SrAg3Ga9 (P-1, #2) by r2SCAN meta-GGA => density of states within about 0.4 eV of the Fermi level 0.321 states/eV per atom
InAl2P2As (I-4m2, #119) by BEEF-vdW (remark: doubtful: it includes the strain energy of another functional's geometry) => energy of formation -0.44 eV/atom
SrIn2SnO6 (R3, #146), In_{Sn}[0] center, 40-atom cell, chemical potentials of the pure elements by DFT (PBEsol) => defect formation energy 2.36 eV
SrPt4Ga2 (P42/mnm, #136), B_{i}[0] center, supercell of 28 atoms by MGGAC => density of states within about 0.4 eV of the Fermi level 0.330 states/eV per atom
Eu2CoRu3Si4 (C222) by SevenNet-l3i5 (machine-learned potential) => bulk modulus 115 GPa
ordered Ba0.5Sr0.5Mg2 (F-43m, #216) by vdW-DF-cx => density of states within about 0.4 eV of the Fermi level 0.813 states/eV per atom
MnFePdNi (P3m1, #156) by DFT (PBEsol) (remark: doubtful) => net moment 0.05 μB/atom
HfNb2B4 (Immm), neutral B vacancy (3-fold site), 35-atom cell by HISS => density of states within about 0.4 eV of the Fermi level 0.177 states/eV per atom